According to GGA-PBEsol, substitutional Rh on the Co site (site 3 of 6) in Co11Ir (P-6m2) (9.09% Rh doping) has a lattice constant a of 2.538 angstrom, a c of 24.05 angstrom, an average bond length at the dopant site (12 nearest neighbors) of 2.557 angstrom and a relative change in mean atomic volume of 3.048 %.
According to r2SCAN meta-GGA, substitutional Pt on the Ni site in Ni2Si3 (P63/mmc) (1 of 12 replaced) has a lattice constant a of 3.677 angstrom, a c of 11.18 angstrom, an average bond length at the dopant site (8 nearest neighbors) of 2.479 angstrom and a relative change in mean atomic volume of 2.041 %.
According to GGA-PBEsol, Ni3Pt4 (R3) has a lattice constant a of 7.028 angstrom and a c of 6.501 angstrom.
At the r2SCAN meta-GGA level, Ge2Si5C5 (P3m1) shows a lattice constant a of 3.195 angstrom and a c of 16.64 angstrom.
At the r2SCAN meta-GGA level, substitutional In on the Sn site in WSnO5 (C2) (1 of 4 replaced) shows a lattice constant a of 12.84 angstrom, a b lattice parameter of 4.858 angstrom, a c of 5.565 angstrom, an average bond length at the dopant site (6 nearest neighbors) of 2.147 angstrom and a relative change in mean atomic volume of 1.349 %.
According to HSE06 hybrid DFT, ordered Rb0.5Li0.5Cl (P4/nmm) has a lattice constant a of 4.784 angstrom, a c of 9.267 angstrom, a density ρ of 2.557 g cm⁻³, a ⟨d_NN⟩ of 2.625 angstrom and a minimum atomic pair distance r_min of 2.338 angstrom.
According to r2SCAN meta-GGA, ZnHgC4N4S4 (P1) (remark: doubtful) has a lattice constant a of 4.591 angstrom.
According to r2SCAN meta-GGA, Mn2Pd3 (I4/mmm) (remark: not the ground state) has a lattice constant a of 3.064 angstrom, a c of 16.01 angstrom, a density ρ of 9.482 g cm⁻³, a ⟨d_NN⟩ of 2.642 angstrom and a minimum atomic pair distance r_min of 2.626 angstrom.